Calculated properties

With MACE-MPA-0 (machine-learned potential), we obtain for TiF (titanium(I) fluoride) in P6₃mc (10 GPa) a H − H(P42/mmc) of -5.300 meV/atom.